DFT results

GGA-PBE gives the rock-salt zirconium carbide (110) surface (thickness t = 11.6 Å) (remark: doubtful: it includes the strain energy of another functional's geometry) a surface energy per unit area of 3.25 J/m². Experimentally, ZrC (Fm-3m) has a mean surface energy of 0.9 J/m². MACE-MPA-0 (machine-learned potential) predicts that the (010) surface of ZrTiC2 (space group Pmmn) (9.0 Å film) has a surface energy per unit area of 2.03 J/m². r²SCAN predicts that the BiNa₃O₄ (100) surface (space group No. 121) (thickness t = 5.2 Å) has a surface energy per unit area of 0.74 J/m². GGA-PBE predicts that the indium phosphide (110) surface (thickness t = 8.4 Å) has a surface energy per unit area of 0.58 J/m². As measured, it has a surface energy of 0.86 J/m² (single crystal, (110) face, indentation bend fracture). r²SCAN predicts that the (010) surface of Hf5NbC6 (space group C2/m) (9.8 Å film) (remark: doubtful: it includes the strain energy of another functional's geometry) has a surface energy per unit area of 3.73 J/m². PET-OMat-S (machine-learned potential) gives the CoMnNiPd (110) surface (space group No. 25) (thickness t = 4.2 Å) a surface energy per unit area of 1.59 J/m². GGA-PBE predicts that the L11 AgPt (11-20) surface (thickness t = 5.6 Å) (remark: doubtful: it includes the strain energy of another functional's geometry) has a surface energy per unit area of 1.67 J/m². PET-OMat-S (machine-learned potential) predicts that the Ga₂InSb₃ (100) surface (space group No. 119) (thickness t = 6.6 Å) has a surface energy per unit area of 0.41 J/m². rSCAN predicts that the (010) surface of Sb4Se3Te3 (space group C2/m) (4.2 Å film) (remark: doubtful: it includes the strain energy of another functional's geometry) has a surface energy per unit area of 0.10 J/m². SevenNet-0 (machine-learned potential) gives the magnesium phosphide (11-20) surface (space group No. 164) (thickness t = 12.4 Å) a surface energy per unit area of 0.80 J/m². PET-OMAD-S (machine-learned potential) gives the (001) surface of MgC2 (space group I4/mmm) (11.2 Å film) a surface energy per unit area of 1.06 J/m². MACE-MPA-0 (machine-learned potential) predicts that the C₂TaZr (110) surface (space group No. 123) (thickness t = 9.2 Å) has a surface energy per unit area of 1.94 J/m². GGA-PBE predicts that the zinc-blende cadmium selenide (110) surface (space group No. 216) (thickness t = 6.4 Å) (remark: doubtful: it includes the strain energy of another functional's geometry) has a surface energy per unit area of 0.29 J/m². LDA predicts that the CaF₆Sr₂ (11-20) surface (space group No. 164) (thickness t = 3.9 Å) has a surface energy per unit area of 0.64 J/m². PET-MAD-S 1.6 (machine-learned potential) gives the Si₂TaTi (100) surface (space group No. 71) (thickness t = 3.6 Å) a surface energy per unit area of 2.03 J/m². GGA-PBE gives the CoNbPb (110) surface (space group No. 216) (thickness t = 8.5 Å) (remark: doubtful: it includes the strain energy of another functional's geometry) a surface energy per unit area of 1.57 J/m².